crystal, case, functional, remark, "infrared intensity (per cell, field normal to the surface) [km/mol]"
clean Si(111)-2×2 with adatoms, "band of the Si-P stretch of PH2 bonded to Si (mixed with the motion of the slab's own bonds; one mode per cell) at the reacting site after the step PH3(g) → PH2* + H* (at an adatom and the nearest rest atom (bare Si and bare Si)), 1.5 nm² supercell", r2SCAN+rVV10, "not checked against measurements; this method's intensities are noisy on Si and Ge, and weak ones by twofold or more; the product may have lower forms", 1.4
α-cristobalite SiO2(101) with 4.9 single silanols per nm², "band of the O-H stretch of weakly hydrogen-bonded OH bonded to Si (the higher in wavenumber of 2 such; one mode per cell) at the reacting site after the step Hf-O-H* + ZrCl4 → Hf-O-ZrCl3* + HCl (earlier: HfCl4 binds at O-H and loses Cl as HCl, then H2O replaces the grafted group's Cl with OH, releasing HCl (three times)), 1.6 nm² cell", DFT-PBEsol, not checked against measurements; the product may have lower forms, 220
hydroxylated monoclinic HfO2(001) slab carrying 7.6 bridging OH groups per square nanometer, "band of the bend of OH bonded to two Hf (the highest in wavenumber of 5 such; one mode per cell) at the reacting site after the step O-H* + HfCl4 → O-HfCl3* + HCl, 1.1 nm² supercell", r2SCAN+rVV10, not checked against measurements; the product may have lower forms, 0.1
"Si3N4(0001) (β phase, clean surface)", "band of the torsion of CH3 bonded to C (mixed with the torsion of CH3 bonded to N; one mode per cell) at the reacting site after the step Hf(NEtMe)4 → Hf(NEtMe)3* + NEtMe*, 1.5 nm² supercell", DFT-PBEsol, "not checked against measurements; the product may have lower forms; less sure, as it couples to atoms that were held", 1.7